First-principles data

GGA-PBEsol run on Hf2ZrGe3N8 [P1] finished: volumetric mass density = 7.433 g cm⁻³, ⟨d_NN⟩ = 1.894 Å, lattice parameter a = 5.871 Å, cell parameter along the b axis = 5.882 Å, c-axis length = 5.889 Å, average Ge-site bond length (4 nearest neighbors) = 1.871 Å